Calculated properties

Task: estimate the ωB97X-D3(BJ) result for the reactant complex of the gas-phase protolysis PtF6 + CH3C(O)OH → Pt(CH3C(O)O)F5 + HF (triplet).
Answer: Pt-F internuclear distance for the bond broken in going from reactants to products 2.02 Å, Mayer bond order of the reaction's scissile Pt–F bond 0.43, H-O internuclear distance for the bond broken in going from reactants to products 1.16 Å, Mayer bond order of the reaction's scissile H–O bond 0.56, Pt–O separation for the bond created by the reaction 3.72 Å and Mayer bond order of the Pt–O bond formed in the reaction 0.00

Q: What does LDA on r2SCAN+rVV10 geometries give for a free-standing (-111) film of 6 cation layers cut from monoclinic (P21/c) Hf0.5Zr0.5O2 (Hf and Zr in alternate planes, bare, doped with 2 Lu for Hf and 1 O vacancy per 44 Å² cell, dopants in the outermost cation layer) (remark: the same calculation in r2SCAN+rVV10 missed its lab check)?
A: The Lu dopant segregation energy referenced to the mid-film position, negative for favorable segregation is -0.863 eV per Lu.

Q: What does r²SCAN give for an O atom (bonded to 1 Ga and 2 Zn; 3.19 Å from the defect) at an O vacancy (charge +2; the missing O was bonded to 2 In and 2 Zn; nearest metals In at 2.4 Å, In at 2.4 Å, Zn at 2.6 Å, Zn at 3.4 Å and Zn at 3.5 Å) in amorphous 2:1:3 indium-gallium-zinc oxide (remark: not checked against measurements; a learned potential made the glass; without the cell's charged background, about 0.2 eV higher per unit of positive charge; with the core hole its sign may differ)?
A: The initial-state chemical shift of the O 1s binding energy from its mean in the defect-free film is 0.64 eV and the initial-state ΔBE(O 1s) vs. the same atom without the defect is 0.25 eV.

Task: estimate the ωB97M-V/SMD//B3LYP-D4 result for the aqueous cleavage of the Sn-N bond of Sn(OH)3-NHSn(OH)3 (a cluster model of the oxidised surface of a nitride of Sn) by HF2⁻ (3 further explicit waters, etchant at 1 mol/L, a path on which the metal first binds the new group) (remark: this method missed its lab check; the metal has fewer neighbors than in many solids, so may react far more easily than its film; the metal may hold too few waters; ωB97M-V's barriers on metals are below measured ones; forms with a further bridge, which can be much lower, were left out).
Answer: ΔE‡_elec(gas) contribution to ΔG‡ (25 °C) 64.4 kJ mol⁻¹, solvation contribution to the Gibbs free energy of activation (implicit solvent, 25 °C) 13.3 kJ mol⁻¹, vibrational zero-point term in the activation Gibbs energy at T = 25 °C -4.6 kJ mol⁻¹, thermal contribution to the activation enthalpy (excluding zero-point energy) at 25 °C 1.2 kJ mol⁻¹ and ΔG‡ − ΔH‡ at 25 °C (entropic term, −TΔS‡) -3.1 kJ mol⁻¹

Q: What does r2SCAN-D4//ωB97X-D3(BJ) give for gas-phase ligand exchange between SiH(CH$_3$)$_2$(N(CH$_3$)$_2$) and Al(CH$_3$)$_3$ to give Si(CH$_3$)$_3$(N(CH$_3$)$_2$) and AlH(CH$_3$)$_2$ (remark: not checked against measurements)?
A: The enthalpy of reaction at 298 K is -2.0 kJ mol⁻¹.

Q: What does HSE06 ΔSCF on r2SCAN geometries give for a Hf$_{La}$-V$_{La}$ pair in hexagonal La$_2$O$_3$ (charge -2, on the O site with 4 La at 2.37 to 2.45 Å, atom: O with 3 La at 2.29 to 2.32 Å, 2.5 Å from the defect) (remark: such values missed their lab check)?
A: The O 1s binding energy shift with respect to the corresponding site in the pristine bulk is -0.62 eV and the O 1s binding energy minus its site-averaged value in the defect-free lattice is -0.49 eV.

Q: What does GGA-PBEsol give for a single Ti adatom on 3% biaxially tensile-strained Ir(111) (remark: the same calculation in r2SCAN+rVV10 missed its lab check on metal adatoms)?
A: The adatom adsorption energy, E$_{ads}$ = E(slab+atom) − E(slab) − E(atom) is -7.518 eV.

Q: What does transition-state theory with Eckart tunneling on ωB97M-V//ωB97X-D3(BJ) give for Zn(CH$_3$)$_2$ + NH$_2$ → Zn(CH$_2$)(CH$_3$) + NH$_3$ (abstraction, gas phase)?
A: The high-pressure-limit log₁₀(reaction efficiency per collision) at 100 °C is -7.3, the high-pressure-limit log₁₀(reaction efficiency per collision) at 200 °C is -6.7, the high-pressure-limit log₁₀(reaction efficiency per collision) at 300 °C is -6.2 and the high-pressure-limit log₁₀(reaction efficiency per collision) at 400 °C is -5.7.

Task: estimate the r2SCAN-D4/SMD//B3LYP-D4 result for solution-phase (water) cleavage of the Si–C bond in the SiC or SiCO model cluster SiF$_3$–CH$_2$SiH$_3$ by two HF (reactants plus 3 explicit H2O, preformed etchant complex conc. 1 M, associative mechanism) (remark: this method missed its lab check).
Answer: ΔG of the reactant complex vs. separated reactants (25 °C) 25.9 kJ mol⁻¹, Gibbs free energy difference ΔG at 25 °C of transition state 1 (Si-F formation accompanied by H transfer) with respect to the sum of the isolated reactants 37.0 kJ mol⁻¹, Gibbs free energy of the intermediate (adduct) relative to the separated reactants at 25 °C 23.8 kJ mol⁻¹, free-energy barrier height of TS2 vs. free reactants (Si–F made, Si–C broken, H transferred), 25 °C 123.5 kJ mol⁻¹ and relative Gibbs energy of the post-reaction complex (25 °C, separated reactants as zero) -89.3 kJ mol⁻¹

Task: estimate the RPBE//r2SCAN+rVV10 result for the etch step (*O)2SiF2 + Cl(g) → (*O)SiClF2 + *O• (Cl• breaking the Si-O back bond, from the Si side) on α-quartz SiO2(0001) with 9.7 F per nm² (1.44 nm² cell) (remark: r2SCAN+rVV10 missed its lab check on barriers; semilocal DFT tends to lower or remove radicals' barriers).
Answer: energy barrier from the adsorbed state 1.28 eV, reverse barrier 0.17 eV and overall barrier (largest rise from any state to a later one) 1.37 eV

Task: estimate the RPBE-D3(0) on r2SCAN+rVV10 geometries result for one F atom on free-standing graphene with a six-atom hole (one ring) (remark: barely checked against measurements).
Answer: E(host) + E(free atom) − E(host + atom) at the lowest-energy site 5.18 eV, deepest-site binding energy relative to ½ F$_2$ (negative if favourable) -4.21 eV and relative stability vs an adatom on the pristine sheet at the deepest site (negative = more stable) -3.65 eV

Task: estimate the r2SCAN+rVV10 result for a surface O atom (bonded to H and Ga, and to Sn of the adsorbate; donating an H bond to O; 0.4 Å below the adsorbate-free surface's top heavy atom; one of 2 alike) beside the adsorbed product of the step O-H* + O-Sn(NMe2)3* → (O)2Sn(NMe2)2* + HNMe2 (earlier: Sn(NMe2)4 binds at O-H and loses NMe2 as HNMe2) on hydroxylated β-Ga2O3(010), with 5.8 terminal OH and 5.8 bridging OH per nm² (coverage 0.73 per nm²) (remark: the product may have lower forms).
Answer: bonded O–H distance 0.97 Å, bonded O–Ga distance 1.94 Å, O–Sn bond length to the adsorbate 2.09 Å and H···A contact length of the donated hydrogen bond (A = O) 1.93 Å

Task: estimate the HSE06 + transition-state theory with a kT/h prefactor result for an interfacial Ge dangling bond (O₂Ge back-bonds) at the Ge(001)/GeO$_2$ interface, structural model 2 (1.1 Å into the amorphous GeO2 from interface 1, total charge 0, reaction: Ge-H + HF → Ge-F + H2) (remark: one path at one site in one model; not checked against measurements).
Answer: common logarithm of the forward rate coefficient in s⁻¹, with zero-point correction, at 125 °C -6.9, common logarithm of the forward rate coefficient in s⁻¹, with zero-point correction, at 400 °C 1.4, log10 of the ZPE-corrected reverse rate constant in s⁻¹ at 125 °C -2.7 and log10 of the ZPE-corrected reverse rate constant in s⁻¹ at 400 °C 3.9

Task: estimate the HSE06 result for a F$_{O}$-F$_{O}$ pair in MgO (charge +1, spin 1/2, about D2h symmetry, nucleus: O with 6 Mg at 2.10 Å, 4.77 Å from the atom with the most spin, mean of 2 alike) (remark: this charge is never the stable one).
Answer: ¹⁷O A$_{iso}$ -13.7 MHz, ¹⁷O dipolar hyperfine coupling T (A∥ = a$_{iso}$ + 2T) -0.29 MHz, ¹⁷O nuclear quadrupole coupling e²Qq/h -0.40 MHz, EFG asymmetry parameter η 0.84, Voronoi spin population of the atom 0.004 electrons and site-projected net spin of s character (PAW sphere) 0.001 electrons

Q: What does r²SCAN give for F segregated at the Σ5 (210)[001] symmetric tilt grain boundary in fcc Au (A = 0.76 nm² per solute) (remark: not checked against measurements)?
A: The energy change on moving the solute from a substitutional site in bulk Au to the free-surface site where cleavage leaves it is -0.78 eV.

Q: What does r2SCAN on r2SCAN+rVV10 geometries give for a surface Ru atom (bonded to 2 H and 9 Ru, and to C of the adsorbate; 0.1 Å above the adsorbate-free surface's top heavy atom) beside intact adsorbed CF2 on Ru(0001), with a full layer of H in fcc hollows (coverage 0.99 per nm²) (remark: at best metastable, as a reacted form is lower; a bond of the surface opens)?
A: The Bader effective charge of ruthenium in the ground state is 0.22 e and the Bader charge on Ru in the core-hole state, including the charge of the hole is -0.12 e.

Task: estimate the RPBE//rev-vdW-DF2 result for NH$_3$/RuAl(110), Al/Ru-terminated surface (A = 1.01 nm²) (remark: not checked against measurements).
Answer: average binding energy per adsorbate at 7.9 per nm², with negative meaning bound -0.01 eV

Task: estimate the r2SCAN on HSE06 geometries result for Ti on Zr's site next to a vacancy of O in monoclinic ZrO2 (space group P21/c) (charge +1, spin 1/2, on the O site with 3 Zr at a mean 2.09 Å, about C1 symmetry, nucleus: O with 1 Ti at 2.09 Å and 3 Zr at 2.16 to 2.30 Å, 2.09 Å from the atom with the most spin) (remark: in a test radical the isotropic part was over 25% off the all-electron value).
Answer: ¹⁷O A$_{iso}$ 1.76 MHz and ¹⁷O dipolar hyperfine coupling T (A∥ = a$_{iso}$ + 2T) -1.42 MHz

Task: estimate the HSE06 ΔSCF on r2SCAN geometries result for Bi on Ge's site next to Sn on Ge's site in diamond-cubic Ge (space group Fd-3m) (at the measured lattice, charge +1, atom: Sn with 3 Ge at 2.57 Å and 1 Bi at 2.81 Å, part of the defect) (remark: such values missed their lab check, which had only other elements; one k-point can split like atoms by about 0.3 eV).
Answer: Sn 3d BE shift referenced to the tin-on-germanium defect with charge 0 0.38 eV

Q: What does r²SCAN give for N on P's site next to interstitial H in zinc-blende InP (space group F-43m) (charge 0, C3v symmetry, local vibrational mode: the 3rd highest of 4, 2-fold degenerate)?
A: The harmonic wavenumber is 438 cm⁻¹, the vibrational wavenumber in the harmonic approximation using a cell with 64 sites and a single k point is 433 cm⁻¹, the harmonic vibrational frequency of the deuterated defect (H → D) is 427 cm⁻¹ and the harmonic vibrational frequency with the defect's ¹⁴N replaced by ¹⁵N is 425 cm⁻¹.

Task: estimate the GGA-PBEsol result for the band of the Si-Si stretch of SiH bonded to two Cl and Si (mixed with the symmetric Si-Cl stretch of Cl bonded to Si; motion of the slab's own bonds; one mode per cell) at the reacting site after the step SiH2Cl2(g) → SiHCl2* + H* (at two neighbouring top atoms (bare Si and bare Si)) on otherwise H-covered Si(111) (1.2 nm² cell) (remark: the product may have lower forms; less sure, as it couples to atoms that were held).
Answer: harmonic wavenumber 419 cm⁻¹

Q: What does r2SCAN on r2SCAN+rVV10 geometries give for a free-standing (001) film of 6 cation layers cut from antipolar orthorhombic (Pbca) ZrO2 (indexed on a 10.1 × 5.3 × 5.1 Å cell, bare, doped with 1 Ti for Zr per 53 Å² cell, dopants in the second cation layer) (remark: not checked against measurements; includes a lasting rearrangement of the host)?
A: The solution energy relative to rutile TiO$_2$ and monoclinic ZrO$_2$ is 0.251 eV per Ti and the dopant-induced shift in the vacuum-level step ΔE$_{vac}$ (dopant side minus far side) is 0.72 eV.

Q: What does HSE06 give for La on Hf's site next to Y on Hf's site in HfSiO4 (space group I41/amd) (charge 0, spin 1, about C1 symmetry, nucleus: La with 8 O at 2.29 to 2.48 Å, part of the defect, 4.84 Å from the atom with the most spin) (remark: the defect's images may have set the spin's place; the isotropic part lacks core polarization)?
A: The A$_{iso}$(¹³⁹La) is 22.1 MHz and the lanthanum-139 axial hyperfine parameter b (with A∥ = a + 2b) is 16.4 MHz.

Q: What does CCSD(T)//ωB97X-D3(BJ) give for gaseous Hf(EtCp) (name: (ethylcyclopentadienyl)hafnium) (remark: not checked against measurements; spin-contaminated)?
A: The vertical ionization energy is 6.06 eV and the VEA is 0.26 eV.

Q: What does rev-vdW-DF2 give for MoOCl4 adsorbed on Mo(321) precovered with 16.2 B per nm² (1.11 nm² cell) (remark: it may split as it lands; the search may have missed a lower arrangement of the layer)?
A: The Mo-O bond length of the adsorbed species is 1.88 Å.

Task: estimate the HSE06 result for a F$_{O}$-F$_{O}$ pair in hexagonal GeO$_2$ (charge +1, spin 1/2, about C1 symmetry, nucleus: Ge with 3 O at 1.73 to 2.08 Å, part of the defect and with the most spin) (remark: this charge is never the stable one; the isotropic part lacks core polarization).
Answer: germanium-73 hyperfine tensor eigenvalue closest to zero -977 MHz, ⁷³Ge principal hyperfine coupling constant of intermediate magnitude -978 MHz and ⁷³Ge A-tensor eigenvalue of largest magnitude -1029 MHz

Q: What does HSE06 on r2SCAN geometries give for an O atom (bonded to 2 Ga and 1 Zn; 2.88 Å from the defect) (the lower in coupling of 2 such) at an O vacancy with one H 4.0 Å away (charge +1; as H on metal; the missing O was bonded to 3 Ga; the metals nearest to the vacant site are Ga at 1.7 Å, Ga at 2.1 Å, Ga at 2.4 Å, Ga at 3.0 Å and Ga at 3.4 Å) in amorphous gallium-zinc oxide (5:1 Ga:Zn) (remark: such values missed their lab check; a learned potential made the glass; includes a lasting rearrangement of the glass; the sign means little, as η is near 1)?
A: The ¹⁷O QCC (C_Q) is -4.39 MHz.

Task: estimate the r2SCAN+rVV10 result for a slab model of the antipolar orthorhombic Pbca Hf$_{0.5}$Zr$_{0.5}$O$_2$ (100) surface (free-standing, 6 cation layers) (indexed using lattice parameters 10.0, 5.2 and 5.1 Å, Hf planes alternating with Zr planes, 1 exchange(s) of type O → 2 Cl per 27 Å² on each of the two surfaces) (remark: not checked against measurements; the k-mesh can miss a band edge).
Answer: E$_{ea}$ relative to the bulk conduction-band edge (mean of both sides) 4.52 eV

Q: What does r²SCAN give for interphase-boundary diffusion of Ru along the coincidence-matched Cu(111)/Ti(0001) interface (CSL-type match of 4:3 surface cells, in-plane rotation 30°, Ti strain -0.6% and -0.6%) (remark: this method missed its lab check; an idealized interface; metastable, as the host can rebuild around the defect; the defect probably lies lower away from the interface)?
A: The excess energy of interstitial or interstitialcy Ru over the most favorable Ru state there is 1.47 eV.

Task: estimate the HSE06 on r2SCAN geometries result for a Ga atom (bonded to 4 O; to 5 O without the defect; 2.52 Å from the defect) at an O vacancy (charge +2; the missing O was bonded to 1 In and 2 Ga; nearest metals In at 2.4 Å, Ga at 2.5 Å, Ga at 2.6 Å, Ga at 2.8 Å and Ga at 3.2 Å) in amorphous indium-gallium oxide (1:2 In:Ga) (remark: such values missed their lab check; a learned potential made the glass; includes a lasting rearrangement of the glass).
Answer: nuclear quadrupole coupling constant C_Q of ⁷¹Ga 24.6 MHz

Task: estimate the RPBE at r2SCAN's lattice result for P$_{Al}$ in alpha-Al$_2$O$_3$ (space group R-3c, no. 167) (charge -2, C3 symmetry, atom: the defect's P, with 3 O as neighbours).
Answer: highest local vibrational mode (LVM) frequency with only this atom allowed to move 378 cm⁻¹

Q: What does DD-r2SCAN give for Si on As's site next to a vacancy of Ga in zinc-blende GaAs (space group F-43m) (net spin 0 μB at charge -2 and 1 μB at charge -3) (remark: the pair isn't bound at some charges; such barriers missed their lab check, and real ones can be far lower)?
A: The electron capture barrier E$_b$ (classical, CCD, initial charge state q = -2) is 0.02 eV, the ΔE$_b$ for e⁻ capture (Marcus), initial charge state -2 is 0.02 eV and the hole capture barrier from Marcus theory (initial charge state -3) is 1.56 eV.